## tetragonal Co₂B(101)/cubic Ag(111) interface
r2SCAN+rVV10 results
work per unit area to separate the interface into two free surfaces: 2.66 J/m2
minimum distance across the interface d_min: 2.32 Å
contact potential: 0.0128 eV

## W(110) (Im-3m)/cubic BaSnO₃(100) interface
r2SCAN+rVV10 results
remark: this method failed a lab check: work of separation
work per unit area to separate the interface into two free surfaces: 2.85 J/m2

## tetragonal Mo₃B₂(110)/rhombohedral As(0001) interface
r2SCAN+rVV10 results
work per unit area to separate the interface into two free surfaces: 3.11 J/m2
minimum distance across the interface d_min: 2.45 Å
contact potential: 0.462 eV

## Fm-3m LiI(100) on R-3 Y6WO12(11-20)
r2SCAN+rVV10 results
work per unit area to separate the interface into two free surfaces: 0.734 J/m2
minimum distance across the interface d_min: 1.79 Å
interface dipole (ID): 1.18 eV

## cubic VIr₃(110)/hexagonal AlN(11-20) interface
r2SCAN+rVV10 results
remark: this method failed a lab check: work of separation
work per unit area to separate the interface into two free surfaces: 2.68 J/m2

## tetragonal Zr₅Te₄(100)/tetragonal RuO₂(100) interface
r2SCAN+rVV10 results
work per unit area to separate the interface into two free surfaces: 3.10 J/m2
minimum distance across the interface d_min: 1.93 Å
contact potential: -2.33 eV

## cubic SrO(100)/cubic CdS(100) interface
r2SCAN+rVV10 results
work per unit area to separate the interface into two free surfaces: 0.808 J/m2
minimum distance across the interface d_min: 2.19 Å
interface dipole (ID): -1.78 eV

## Fd-3m Si(110) on R-3m KNdTe2(10-14)
r2SCAN+rVV10 results
work per unit area to separate the interface into two free surfaces: 0.679 J/m2
minimum distance across the interface d_min: 2.58 Å
interface dipole (ID): 0.977 eV

## cubic BaNbO₃(100)/cubic Cu(100) interface
r2SCAN+rVV10 results
work per unit area to separate the interface into two free surfaces: 1.59 J/m2
minimum distance across the interface d_min: 2.24 Å
contact potential: -2.38 eV

## cubic LaAlO₃(110)/cubic InSb(110) interface
r2SCAN+rVV10 results
work per unit area to separate the interface into two free surfaces: 0.619 J/m2
minimum distance across the interface d_min: 2.06 Å
interface dipole (ID): -0.370 eV

## orthorhombic PbO(100)/cubic Rb₂S(111) interface
r2SCAN+rVV10 results
work per unit area to separate the interface into two free surfaces: 0.187 J/m2
minimum distance across the interface d_min: 3.65 Å
interface dipole (ID): 0.714 eV

## CuPd(110) deposited on TiC(001) (rock salt structure)
r2SCAN+rVV10 results
reversible work per unit area to separate the interface into two free surfaces: 2.73 J/m2
work of adhesion W_ad (at most 2γ_metal): 2.73 J/m2
wetting angle θ: 66.5 °
interface distance d_int: 2.06 Å

## cubic PbS(100)/cubic GaP(110) interface
r2SCAN+rVV10 results
work per unit area to separate the interface into two free surfaces: 0.444 J/m2
minimum distance across the interface d_min: 2.33 Å
interface dipole (ID): -0.690 eV

## orthorhombic CrB(021)/monoclinic Pt₃Si(11-1) interface
r2SCAN+rVV10 results
work per unit area to separate the interface into two free surfaces: 5.25 J/m2
minimum distance across the interface d_min: 2.41 Å
contact potential: -0.613 eV

## P-3m1 Sc2C(0001) on C2/m Y2Si2O7(110)
r2SCAN+rVV10 results
remark: this method failed a lab check: work of separation
work per unit area to separate the interface into two free surfaces: 1.31 J/m2

## orthorhombic Bi₂Al₄O₉(001)/cubic SrO(100) interface
r2SCAN+rVV10 results
work per unit area to separate the interface into two free surfaces: 0.514 J/m2
minimum distance across the interface d_min: 2.32 Å
interface dipole (ID): 1.10 eV

## tetragonal HfSiO₄(100)/tetragonal Bi₂OS₂(001) interface
r2SCAN+rVV10 results
work per unit area to separate the interface into two free surfaces: 0.653 J/m2
minimum distance across the interface d_min: 2.72 Å
interface dipole (ID): 0.354 eV

## trigonal Ta₂C(0001)/tetragonal CuAl₂(110) interface
r2SCAN+rVV10 results
work per unit area to separate the interface into two free surfaces: 4.04 J/m2
minimum distance across the interface d_min: 2.65 Å
contact potential: 0.562 eV

## Pm-3m PdCu3(110) on Pnma Cr3C2(001)
r2SCAN+rVV10 results
work per unit area to separate the interface into two free surfaces: 3.79 J/m2
minimum distance across the interface d_min: 2.20 Å
contact potential: -0.311 eV

## Cmm2 V2MoO8(010) on I41/amd TiO2(112)
r2SCAN+rVV10 results
work per unit area to separate the interface into two free surfaces: 1.13 J/m2
minimum distance across the interface d_min: 1.79 Å
interface dipole (ID): 0.997 eV

## cubic Na(100)/rhombohedral Ni₃Se₂(10-11) interface
r2SCAN+rVV10 results
work per unit area to separate the interface into two free surfaces: 1.19 J/m2
minimum distance across the interface d_min: 2.66 Å
contact potential: -1.96 eV

## Pm-3m NiAl(110) on R32 Ga7Te10(01-12)
r2SCAN+rVV10 results
remark: this method failed a lab check: work of separation
work per unit area to separate the interface into two free surfaces: 1.31 J/m2

## rhombohedral Sr₃V₂O₈(0001)/rhombohedral Al₂O₃(0001) interface
r2SCAN+rVV10 results
work per unit area to separate the interface into two free surfaces: 2.01 J/m2
minimum distance across the interface d_min: 1.80 Å
interface dipole (ID): -1.79 eV

## tetragonal NdOCl(001)/tetragonal CuInSe₂(110) interface
r2SCAN+rVV10 results
work per unit area to separate the interface into two free surfaces: 0.324 J/m2
minimum distance across the interface d_min: 2.80 Å
interface dipole (ID): -0.134 eV